| Crystal | Space group | Method | Result |
|---|---|---|---|
| NpRb₂Si₃O₉ | P6₃/m, no. 176 | r2SCAN+U | avg. Bader charge (Rb) 0.89 e; avg. Bader charge (Np) 2.69 e; avg. Bader charge (Si) 3.32 e; avg. Bader charge (O) -1.60 e |
| Sr2AgSi | R3m | r2SCAN+rVV10 | avg. Bader charge (Sr) 0.99 e; avg. Bader charge (Ag) -0.84 e; avg. Bader charge (Si) -1.15 e |
| Ga₂InLa₂ | Cmmm, no. 65 | r²SCAN | avg. Bader charge (La) 1.30 e; avg. Bader charge (In) -0.88 e; avg. Bader charge (Ga) -0.86 e |
| RhTiAs | P6̄2m, no. 189 | r²SCAN | avg. Bader charge (Ti) 1.46 e; avg. Bader charge (Rh) -0.66 e; avg. Bader charge (As) -0.80 e |
| AlRhHf₄ | I422, no. 97 | r²SCAN | avg. Bader charge (Hf) 0.77 e; avg. Bader charge (Rh) -2.43 e; avg. Bader charge (Al) -0.65 e |
| CaYAgSe3 | P21/m | r2SCAN+rVV10 | avg. Bader charge (Ag) 0.10 e; avg. Bader charge (Ca) 1.53 e; avg. Bader charge (Y) 1.95 e; avg. Bader charge (Se) -1.19 e |
| Ti6IrC4 | Cmcm | r²SCAN | avg. Bader charge (Ti) 1.63 e; avg. Bader charge (Ir) -2.13 e; avg. Bader charge (C) -1.92 e |
| AlMoNbTi | P4mm, no. 99 | r²SCAN | avg. Bader charge (Ti) 1.09 e; avg. Bader charge (Nb) 0.28 e; avg. Bader charge (Mo) -0.93 e; avg. Bader charge (Al) -0.45 e |